DFT results

Formula	System	Functional	Mean nearest-neighbour distance [angstrom]	d_min(C–first shell) [angstrom]	Longest C–X distance (X = first-shell neighbor) [angstrom]
tetragonal YC2	(100)-plane biaxial strain: +3%, cell clamped out of plane	DFT (PBE)	1.717	1.308	1.308